Calculated properties

compound, space group, case, method, result
FeCo5, -, "(010) slab, about 10 Å thick", HSE06, theoretical band-gap energy 0.0 eV
TiAlMo12, "P2/m, No. 10", -, MACE-MPA-0 (machine-learned potential), volume 16 Å³ per atom
MgPtAgGa(1 1 0) surface, "F-43m, No. 216", 4.5 Å film, r2SCAN, average nearest-neighbour interatomic distance 2.597 angstrom; geometric slab thickness excluding atomic radii 2.705 angstrom; shortest interatomic distance 2.504 angstrom
BaAsF(0 0 1) surface, "Cmcm, No. 63", 10.7 Å film, PBEsol, electronic DOS in a window of about ±0.2 eV centered on the Fermi energy 0.153 states/eV per atom
orthorhombic perovskite YGaO3, -, -, HLE16, electron effective mass 0.56 mₑ
Ba3CuIn, C2/m, "(110) surface, 8.4 Å film", HSEsol, theoretical band-gap energy 0.0 eV
Cu2SiSSe2, "Cmc21, No. 36", "Al dopant on a Si site (Al_Si), 1 in 6", HSE06, theoretical largest spacing between adjacent energy levels near the Fermi level 1.749 eV; theoretical HOMO-LUMO gap 0.000 eV
Fe2Ni3Cu, P4/mmm, -, EAM (force field), VRH shear modulus G 60.09 GPa; Hill-averaged Young's modulus 157.6 GPa; elastic stiffness coefficient c11 258.3 GPa; elastic stiffness coefficient c12 41.18 GPa; elastic stiffness coefficient c13 120.2 GPa; elastic stiffness coefficient c33 173.2 GPa